hydroxylated bixbyite In2O3(111), with 3.4 bridging OH per nm², O atom (in C2H3O2; bonded to C, and to In of the surface; accepting an H bond from O) of reacted acetic acid (split into C2H3O2 (on In) and H (on O)), coverage 0.56 per nm²; PBEsol ΔSCF on r2SCAN+rVV10 geometries (remark: not checked against measurements; other products may be lower); O 1s core-electron binding energy shift (ΔCEBE) relative to O bound to C in an isolated AcOH molecule: -1.85 eV
diamond cubic silicon, interstitial C atom adjacent to a substitutional Zn dopant, spin-polarized, total moment 1 μB at charge state -1 and 0 μB at charge state -2, not the lowest-energy structure but a metastable one at charge state -1; HSE (remark: the same atoms are lower as another defect; such values missed their lab check); energy released on relaxing charge state -1 from the equilibrium geometry of charge state -2 to its own: 0.10 eV; Huang–Rhys factor for lattice relaxation after the charge-state change -2 → -1, evaluated in charge state -1: 3.2; effective harmonic phonon energy of the q = -1 potential energy curve in the -1/-2 configuration coordinate diagram: 31 meV; energy released on relaxing charge state -2 from the equilibrium geometry of charge state -1 to its own: 0.10 eV; Huang–Rhys factor for lattice relaxation after the charge-state change -1 → -2, evaluated in charge state -2: 3.2; effective harmonic phonon energy of the q = -2 potential energy curve in the -1/-2 configuration coordinate diagram: 31 meV
hydroxylated m-HfO$_2$($\bar{1}$11) with terminal and bridging OH coverages of 2.3 and 2.3 nm⁻², O atom (in H2O2Zr; bonded to H and Zr) of the adsorbed product of the step O-H* + O-Zr(OH)3* → (O)2Zr(OH)2* + H2O (earlier: ZrCl4 binds at O-H and loses Cl as HCl, then H2O replaces the grafted group's Cl with OH, releasing HCl (three times)), adsorbed at an areal density of 0.76/nm²; HSE06 ΔSCF on r2SCAN+rVV10 geometries (remark: its lab check passed, but had no case like this; the product may have lower forms); O 1s core-level binding energy (CLBE, from the surface's pre-adsorption vacuum level, aligned to one measured peak): 537.04 eV; XPS chemical shift of O 1s from the substrate component: 1.85 eV
wurtzite aluminum nitride (P6$_3$mc, #186), Al-site Ti adjacent to Al-site Si, charge +1, spin 1/2, about C1 symmetry, nucleus: Al with 4 N at 1.88 to 1.90 Å, 3.02 Å from the atom with the most spin; HSE (remark: the isotropic part lacks core polarization); ²⁷Al principal hyperfine constant A$_{ii}$ (smallest in magnitude): 13.7 MHz; intermediate-magnitude principal value of the ²⁷Al hyperfine tensor: 14.4 MHz; largest-magnitude principal value of the ²⁷Al hyperfine tensor: 16.3 MHz
interstitial O near the interface of ZrO2/SiO2 on Si(001), 2.4 Å into the amorphous SiO2 from interface 3, the second interface of SiO2 with ZrO2, bonded to 2 Si at charge 0, bonded to 2 Si at charge -2; HSE (remark: one site in one model; the defect moves or rebonds away from this site; not converged with the cell's size; this method missed its lab check); effective U for charge state -1: -1.03 eV
NbSi$_2$ (niobium disilicide) (P6$_2$22, #180), Nb monovacancy adjacent to an interstitial C atom, in a hole beside the vacant site; RPBE (remark: not checked against measurements); formation energy relative to the most stable C site in the extreme Nb-rich limit, where a native defect has zero formation energy: 4.03 eV; formation energy relative to the most stable C site in the extreme Si-rich limit, where a native defect has zero formation energy: 0.00 eV; E$_f$ − E$_f$,min for C sites at mid-range chemical potentials: 1.32 eV
In-Zn-O in the amorphous phase (In:Zn at. ratio 1:1), Zn atom (bonded to 4 O; 3.83 Å from the defect) at interstitial H (charge +1; as a hydroxyl; nearest metals In at 2.6 Å, In at 2.7 Å, In at 2.8 Å, Zn at 3.0 Å and In at 3.1 Å); r²SCAN (remark: such values missed their lab check; a learned potential made the glass); ⁶⁷Zn NMR quadrupolar coupling parameter C_Q: -25.7 MHz; electric-field-gradient (EFG) asymmetry η: 0.76
amorphous In-Ga-Zn-O (In:Ga:Zn = 3:1:1), O atom (bonded to 2 In and 1 Zn; 3.45 Å from the defect) at an O vacancy (charge 0; the missing O was bonded to 2 In and 2 Zn; nearest metals Zn at 1.6 Å, Zn at 1.8 Å, In at 1.8 Å, In at 2.5 Å and Zn at 3.7 Å); r²SCAN (remark: such values missed their lab check; a learned potential made the glass); ¹⁷O NMR quadrupolar coupling parameter C_Q: 4.39 MHz; electric-field-gradient (EFG) asymmetry η: 0.46
the reaction CH2OH* → CHOH* + H* on Al-terminated NiAl(100); r2SCAN+rVV10//rev-vdW-DF2 (remark: not checked against measurements); Δ$_r$E for separately adsorbed species: 0.34 eV
a-Ta$_2$O$_5$ with OH coverage of 4.7 nm⁻², N atom (in C4H12N2Ti; bonded to 2 C and Ti; one of 2 alike) of the adsorbed product of the step O-H* + O-Ti(NMe2)3* → (O)2Ti(NMe2)2* + HNMe2 (earlier: Ti(NMe2)4 binds at O-H and loses NMe2 as HNMe2), adsorbed at an areal density of 0.79/nm²; HSE06 ΔSCF on r2SCAN+rVV10 geometries (remark: its lab check passed, but had no case like this; one small patch, and a learned potential made the glass; the surface is metastable, as it has a lower form; the product may have lower forms); N 1s core-level binding energy (CLBE, from the surface's pre-adsorption vacuum level, aligned to one measured peak): 402.38 eV
monoclinic zirconium oxide, interstitial O, total magnetic moment 0 μB for q = 0 and 1 μB for q = -1; DD-r2SCAN (remark: a lower electronic state was found; one charge is never the lowest (negative U); one vibration describes it poorly; the host also self-traps holes; such barriers missed their lab check, and real ones can be far lower); classical barrier to hole trapping by the defect in charge state -1, from configuration-coordinate curves: 0.01 eV
the reaction Si2H6* → 2 SiH3* on Ir(111) precovered with 3.1 acac per nm², 1.61 nm² cell, acac: acetylacetonate; r2SCAN+rVV10//rev-vdW-DF2 (remark: the same calculation in rev-vdW-DF2 missed its lab check on clean surfaces' barriers; it may split as it lands; the layer has a lower arrangement that the search missed; the layer rearranges into a higher form than its reference, and a lower one may exist; the search may have missed a lower arrangement of the layer; the path may rise further; only an estimate, as no saddle converged); forward activation barrier from the adsorbed reactant: 0.45 eV
Ru (Fm-3m), in biaxial tension in (111), equal strains in the plane, free along its normal; r²SCAN (remark: run without spin, though a magnetic state lies lower at the highest stress; past the first instability in r2SCAN); perpendicular strain ε$_⊥$ at an in-plane biaxial strain of 15%: -8.1 %; perpendicular strain ε$_⊥$ at an in-plane biaxial strain of 16%: -9.2 %
reaction Cu(cod)* → Cu* + cod* on Al/Cu-terminated θ-CuAl2(101), cod: 1,5-cyclooctadiene; r2SCAN+rVV10//rev-vdW-DF2 (remark: this method puts whole depositions too far uphill); Δ$_r$E for separately adsorbed species: 0.14 eV
splitting of surface-bound HCHO into surface-bound HCO and H on the rhodium (111) surface already carrying 1.9 ethylcyclopentadienyl ligands per square nanometer, A = 1.57 nm²; rev-vdW-DF2 (remark: this method missed its lab check on clean surfaces' barriers; the clean surface's cell may differ in width); ΔE$_{TS}$ relative to the clean surface (gas-phase reference for both): 0.08 eV
NH2 adsorbed on Mo(321) precovered with 7.2 Br per nm², 1.11 nm² cell; rev-vdW-DF2; nearest surface Mo distance from adsorbate N: 2.12 Å; N-H bond length of the adsorbed species: 1.03 Å
6-layer stack of WSe$_2$ in AbA BcB CaC AbA CaC BcB stacking, stacking written from the bottom layer up, anion sites capitalized; optB86b-vdW (remark: not checked against measurements); calculated E$_g$: 1.04 eV
selenium-substituted ZnO in the wurtzite structure at an anion-site concentration of 4.17%, free of stress, Zn$_{48}$O$_{46}$Se$_2$ per cell, coherent 180° polarization switching through the hexagonal layered form; HSE06 on r2SCAN+rVV10 geometries; calculated E$_g$ (at the transition state): 2.17 eV
ZrSiO$_4$ (zirconium orthosilicate) (I4$_1$/amd, #141), O monovacancy adjacent to O-site N, charge state +3; r²SCAN; Bader charge of one O atom 3.1 Å from the defect center: -1.49 e; q$_{Bader}$(O) averaged over 2 atoms 3.2 Å from the defect center: -1.50 e; Bader charge of one O atom 3.3 Å from the defect center: -1.48 e; Bader charge of one Si atom 3.5 Å from the defect center: 3.18 e; Bader charge of one Si atom 3.6 Å from the defect center: 3.17 e; Bader charge of one O atom 3.7 Å from the defect center: -1.48 e
ruthenium interstitial in amorphous SrTiO$_3$, charge state q = +3, lowest-energy site per supercell, averaged over supercells; r²SCAN (remark: a learned potential made the glass); Bader charge on the Ru atom: 1.42 e; net magnetic moment (spin): 2 μ_B
bare rutile SnO$_2$(110), ordered monolayer of the thiol C11H24S (R-SH → RS* + H*, R = undecyl, H* on a surface anion), grafting density 3.11 molecules/nm², 2 per simulation cell; rev-vdW-DF2 (remark: this kind of calculation missed its lab check; sensitive to the slab's thickness); film thickness from the topmost atom of the uncoated substrate to the topmost atom of the monolayer, ignoring hydrogen: 8.5 Å
Ca-doped polar orthorhombic Hf$_{0.75}$Zr$_{0.25}$O$_2$ (Pca2₁) with Ca on 6.25% of cation sites and charge-compensating vacancies on 3.12% of O sites, cell and ions relaxed to zero stress, single Hf$_{23}$Zr$_7$Ca$_2$O$_{62}$ SQS cell, single-domain state, 1 along the long axis, 3 along P measured from the fluorite phase; GGA-PBEsol (remark: not checked against measurements); d$_{33}$: -1.8 pm/V; d$_{31}$: -1.1 pm/V; d$_{32}$: -2.9 pm/V; d$_{15}$: -2.1 pm/V; d$_{24}$: 7.4 pm/V; d33,f (clamped film, along c): -3.09 pm/V
C-type yttrium(III) oxide, Y-site Ni, Y site with 6 O ligands, mean bond length 2.28 Å, net spin moment 1 μB when the charge is +2 and 0 μB when it is +1, metastable geometry at charge +2; DD-r2SCAN (remark: the same atoms are lower as another defect; the carrier moves to other atoms on the way, and a lower barrier may exist; the host also self-traps holes; such barriers missed their lab check, and real ones can be far lower); classical barrier to hole trapping by the defect in charge state +1, from configuration-coordinate curves: 0.03 eV; E$_b$ (Marcus), hole capture, q = +1: 0.00 eV
clean Pt(111), ordered monolayer of the thiol C12H23F3S (R-SH → RS* + ½ H2, R = 12,12,12-trifluorododecyl); r2SCAN+rVV10 on rev-vdW-DF2 geometries (remark: not checked against measurements; a small difference, which magnifies errors); differential reaction energy per molecule from 3.75 to 4.28 molecules/nm² (negative = favorable): -2.0 eV; differential reaction energy per molecule from 4.28 to 5.00 molecules/nm² (negative = favorable): -1.5 eV
a shorted capacitor of wurtzite AlN (0001) between Pt(111) electrodes, 8 cation planes thick, fcc Pt strained to fit the film, abrupt single-domain model, with 1/3 N removed for each outermost cation at its top interface, polarized away from the top interface; RPBE on r2SCAN+rVV10 geometries (remark: not checked against measurements; an electrode reconstructed); out-of-plane electric field in the film (negative when opposite to the polarization): 2.8 MV/cm
initially uncovered monoclinic-phase WO$_3$ (001) facet following adsorption of 2.8 HF per square nanometre, cell area 1.08 nm²; r2SCAN+rVV10; change in the vacuum level from the unmodified surface, with potentials aligned deep in the slab: 0.12 eV
the gas-phase protolysis InH2Cl + H2 → InH3 + HCl; PBE0-D3(BJ)//ωB97X-D3(BJ) (remark: the same calculation in ωB97M-V missed its lab check on activation energies; the saddle lies below the separated products); ΔH‡ (298 K, singlet path, vs. separated reactants): 106.2 kJ/mol
the reaction TiBr4* → TiBr3* + Br* on Al-terminated γ-TiAl(110) precovered with 6.6 C2H5 per nm², 1.37 nm² cell; r2SCAN+rVV10//rev-vdW-DF2 (remark: the same calculation in rev-vdW-DF2 missed its lab check on clean surfaces' barriers; the barrier may be too high, as the path starts above the reactants' lowest state; the surface itself rearranges; the energy of spin polarization is rev-vdW-DF2's; the layer rearranges into a higher form than its reference, and a lower one may exist; may include a further rebuilding of the surface; the slab's lower magnetic state isn't used; it binds differently on the clean surface); ΔE$_{TS}$ relative to the clean surface (gas-phase reference for both): 3.57 eV
amorphous In-Ga-Zn oxide (In:Ga:Zn = 2:1:2), In atom (bonded to 6 O; 2.67 Å from the defect) at interstitial H (charge +1; as a hydroxyl; nearest metals In at 2.6 Å, Zn at 2.7 Å, In at 2.7 Å, Ga at 2.7 Å and In at 3.0 Å); r²SCAN (remark: not checked against measurements; a learned potential made the glass; without the cell's charged background, about 0.2 eV higher per unit of positive charge; with the core hole its sign may differ); initial-state In 1s core-level shift (CLS) from the mean In binding energy in the defect-free film: -0.31 eV; initial-state In 1s core-level binding energy shift relative to the same atom in the defect-free structure: 0.34 eV
zinc-blende gallium(III) phosphide (F$\bar{4}$3m, #216), Ga monovacancy adjacent to Ga-site Si, charge 0, spin 1, about Cs symmetry, nucleus: Si with 4 P at 2.23 to 2.30 Å, part of the defect, 4.55 Å from the atom with the most spin; DD-PBE0 on HSE06 geometries (remark: the isotropic part lacks core polarization); isotropic ²⁹Si hyperfine parameter A$_{iso}$: 3.26 MHz; silicon-29 dipolar hyperfine coupling constant (A∥ − A$_{iso}$)/2: 0.17 MHz
V/N co-substituted polar orthorhombic ZrO$_2$, V at 3.12% of the cation sublattice and N at 1.56% of the anion sublattice, zero external stress, random alloy modelled by one Zr$_{31}$VO$_{63}$N SQS; r2SCAN+rVV10; mean static relative permittivity at constant strain: 25.9; clamped static relative permittivity along a (long axis): 21.8; κ along b (static, fixed strain): 27.7; κ along the polar axis c (static, fixed strain): 28.3
Ga$_2$O$_3$ in the amorphous state, O atom (bonded to 2 Ga; 2.64 Å from the defect) at an O vacancy with one H 2.6 Å away (charge -1; as H on metal; the missing O was bonded to 4 Ga; the metals nearest to the vacant site are Ga at 1.5 Å, Ga at 1.8 Å, Ga at 2.3 Å, Ga at 2.3 Å and Ga at 3.3 Å); r²SCAN (remark: not checked against measurements; a learned potential made the glass; metals trap two of the electrons; without the cell's charged background, about 0.2 eV higher per unit of positive charge; with the core hole its sign may differ); initial-state O 1s core-level shift (CLS) from the mean O binding energy in the defect-free film: -0.99 eV; initial-state O 1s core-level binding energy shift relative to the same atom in the defect-free structure: -0.52 eV